First-principles data

Crystal, Space group, System, Theory, Remark, Result
the reaction Ti(NH)F2* → Ti(HF)NF* on N/Ti-terminated TiN(100), -, -, harmonic transition-state theory on RPBE//rev-vdW-DF2, -, log₁₀ of the forward rate constant k_f (s⁻¹) at 200 °C -17.0; log₁₀ of the forward rate constant k_f (s⁻¹) at 300 °C -11.7; log₁₀ of the forward rate constant k_f (s⁻¹) at 400 °C -8.0; log10(k_rev/s⁻¹) at 300 °C 11.3
BF⁺ formation via neutral loss of NH2 from BF(NH2)⁺ in the gas phase, -, -, ωB97M-V//ωB97X-D3(BJ), not checked against measurements, D(0 K) 7.31 eV
the gas-phase dissociative electron attachment e⁻ + CClBrI2 → CClI2⁻ + Br, -, -, PBE0-D3(BJ)//ωB97X-D3(BJ), not checked against measurements, 0 K thermochemical threshold energy -0.08 eV
CH3C-covered Al/Ir-terminated IrAl(110), -, simulation cell of 1.02 nm² in the surface plane, r²SCAN+rVV10//rev-vdW-DF2, not checked against measurements, "average formation energy per adsorbate with respect to CH4 and H2 gases, 9.8 adsorbates/nm² 2.69 eV"
monoclinic HfO2, "P2_1/c, monoclinic", "gold incorporated on the hafnium sublattice (AuHf), spin magnetic moments of 1 and 0 μB in charge states -2 and -3, respectively", DD-r²SCAN, it has rearranged away from the named sites; the host also self-traps holes; such values missed their lab check, "vertical emission energy for radiative capture of a hole by the defect in charge state -3 1.84 eV; vertical excitation energy from the VBM to the defect level, initial charge state -2 5.75 eV"
"In-Ga-Zn oxide (amorphous, 4:2:3 metal atomic ratio)", -, "O atom (bonded to 1 In and 2 Zn; 3.11 Å from the defect) at interstitial H (charge -1; as H on metal; nearest metals In at 1.9 Å, In at 1.9 Å, Zn at 3.5 Å, Zn at 3.5 Å and In at 3.6 Å)", HSE06 on r²SCAN geometries, such values missed their lab check; a learned potential made the glass; usually not the lowest form at this charge; includes a lasting rearrangement of the glass, ¹⁷O quadrupole coupling C_Q (eQV_zz/h) 5.92 MHz
rutile GeO2, -, "Al_i diffusion, path: the lowest for long-range travel along one line, charge +3", r²SCAN, not checked against measurements, migration energy E_m at ΔV/V_0 = -1.5% (hydrostatic) 0.579 eV; migration energy E_m at ΔV/V_0 = +1.5% (hydrostatic) 0.496 eV; diffusion barrier at -2% equibiaxial strain in the (001) plane 0.604 eV; diffusion barrier at +2% equibiaxial strain in the (001) plane 0.476 eV; lowest migration barrier over all orientations with uniaxial stress along [100] giving -1% strain 0.653 eV; lowest migration barrier over all orientations with uniaxial stress along [100] giving +1% strain 0.633 eV
"Ge(100)-(2×1) with 0.5 ML OH and 0.5 ML H (one of each on every dimer, OH all on one side of the row)", -, "band of the Hf-Cl stretch of Cl bonded to Hf (the lower in wavenumber of 2 such; one mode per cell) at the reacting site after the step O-H* + HfCl4 → O-HfCl3* + HCl, lateral cell size 1.3 nm²", rev-vdW-DF2, the product may have lower forms, ω_harm 293 cm-1
hydrogen interstitial defect in amorphous In-Ga-Zn oxide of metal composition In:Ga:Zn = 1:2:1, -, model 2 (171 atoms/cell), HISS, "a learned potential made the glass; the activation energy is too high, to judge by measurements; the highest saddle's energy is only estimated", "migration energy for long-range transport measured from the global-minimum site, charge state +1 1.26 eV"
surface reaction CH3CH2CH2CH2_ads → CH3CH2CHCH2_ads + H_ads on single-crystal Rh(211), -, -, optB88-vdW//rev-vdW-DF2, not checked against measurements, reaction energy at infinite separation of the adsorbed species -0.43 eV
regular Al-O bond near the interface of Al2O3 on Al0.25Ga0.75N(0001), -, "1.6 Å into the amorphous Al2O3 from interface 1, the Ga face, (0001), of Al0.25Ga0.75N against Al2O3, total charge 0, reaction: Al-O + H2 → Al-H + H-O", r²SCAN, one path at one site in one model; the end is hardly a minimum; not checked against measurements, reverse barrier 0.01 eV; reaction energy 0.37 eV
cyclo[CH2CH2CH2CH2CH2] adsorbed on Cu(111), -, -, detailed balance with unit sticking on optB88-vdW//rev-vdW-DF2, the same calculation in rev-vdW-DF2 missed its lab check on binding energies, log10 k_des (s⁻¹) at 200 °C 10.0; log10 k_des (s⁻¹) at 300 °C 10.9; log10 k_des (s⁻¹) at 400 °C 11.5
monoclinic Ga2O3, -, "iron incorporated on the gallium sublattice (FeGa), charge 0, spin 5/2, on the Ga site with 6 O at a mean 2.00 Å, about Cs symmetry, nucleus: Ga with 6 O at 1.94 to 2.07 Å, 3.05 Å from the atom with the most spin, mean of 2 alike", DD-PBE0 on HSE06 geometries, -, ⁶⁹Ga quadrupole coupling constant 9.43 MHz; Voronoi spin population of the atom 0.003 electrons
amorphous SiBCN with 8% H (modelled as Si28B24N54C8H10), -, "reaction Si-N + H2O → Si-OH + H-N of one molecule with one Si-N bond, at one 1.72 Å bond picked as typical, with the attacked Si bonded to 3 N and 1 C, and the leaving N to 1 B and 2 Si at angles of 108° and 117° to the bond", PBE0-D3(BJ) on r²SCAN+rVV10 geometries, the glass is a bond-switching model; this glass's gap and easiest reactions may be those of defects; the attacked bond doesn't fully break, calculated Γ-point band gap of the cell at the transition state 3.88 eV; calculated Γ-point electronic gap of the cell in the reaction's final state 4.00 eV
"SrTiO3/SrHfO3 superlattice (perovskite structure, (111) orientation)", -, "2 and 2 cation planes in turn, stress-free, space group Pc, pseudocubic axes a ≤ b ≤ c", PBEsol, the same calculation in PBEsol on the r2SCAN+rVV10 structure missed its lab check, optical dielectric constant along the a axis 5.25; b-axis optical permittivity 5.27; high-frequency dielectric constant along c 5.27
gaseous SiMe3(iBu), -, name: isobutyltrimethylsilane, B2GP-PLYP-D3(BJ)//ωB97X-D3(BJ), not checked against measurements, vertical ionization potential 9.73 eV; adiabatic ionization energy 8.70 eV
Si-N hydrolysis of Si(OSiH3)2(NH2)-NHSiH3 (SiON cluster model) by H2O(l), -, "3 additional explicit water molecules, pure water, associative mechanism", PBE0-D3(BJ)/SMD//B3LYP-D4, "this method missed its lab check; in ωB97M-V/SMD it lies below a neighboring minimum, so is no barrier from that side", "G(TS3, Si-N breaking) − ΣG(isolated reactants) at 25 °C 17.5 kJ/mol"
intermetallic Re2Al, "I4/mmm, tetragonal", Re_Al–V_Al defect complex, RPBE + transition-state theory with r²SCAN vibrations, the same calculation in r2SCAN missed its lab check on diffusion in compounds, "log10 D_defect (cm²/s) at 300 °C, in-plane (⊥ c) -29.4"
a free-standing (101) film of 4 cation layers cut from anatase (I41/amd) TiO2, -, "2×1 cell, with 2 × (O replaced by NH) on each face per 39 Å² cell", r²SCAN+rVV10, not checked against measurements; sensitive to the arrangement of H; the k-mesh can miss a band edge, depth of the bulk conduction band minimum below the mean vacuum level of the two faces 3.90 eV
polar orthorhombic (Pca21) Hf0.5Zr0.5O2 with Ti on 6.25% of the cation sites, -, "(001) film at +1% biaxial strain, one quasi-random Hf15Zr15Ti2O64 cell", r²SCAN+rVV10, -, "mean Ti charge state from Bader partitioning, positive for electron loss 2.36 e; mean Hf charge state from Bader partitioning, positive for electron loss 2.73 e; mean Zr charge state from Bader partitioning, positive for electron loss 2.69 e; mean O charge state from Bader partitioning, positive for electron loss -1.35 e"
gas-phase dissociative ionization e⁻ + AuMe(CNMe) → AuMe + CNMe⁺ + 2 e⁻, -, CNMe: methyl isocyanide, r²SCAN-D4//ωB97X-D3(BJ), not checked against measurements, 0 K thermochemical threshold energy 13.05 eV
pseudomorphic Rh on Ni(110), -, -, RPBE, the same calculation in r2SCAN+rVV10 missed its lab check on wetting; the program warned about an electronic state, "layer-resolved formation energy per atom, ML 3, relative to unstrained bulk metal 0.26 eV"
CH3CH(CH3)OH adsorbed on the Al-terminated Al3Ti(110) surface, -, -, detailed balance with unit sticking on rev-vdW-DF2, this method missed its lab check on binding energies, log10 k_des (s⁻¹) at 200 °C 8.3; log10 k_des (s⁻¹) at 300 °C 9.7; log10 k_des (s⁻¹) at 400 °C 10.6
"Sc–Cu pair (neutral atoms, isolated)", -, "spin-polarized (unrestricted), lowest state found", scalar-relativistic r²SCAN, -, ⟨S²⟩ at 0.5 Å 2.01; ⟨S²⟩ at 0.6 Å 2.01; ⟨S²⟩ at 0.7 Å 2.01; ⟨S²⟩ at 0.8 Å 2.02; ⟨S²⟩ at 0.9 Å 2.02; ⟨S²⟩ at 1 Å 2.02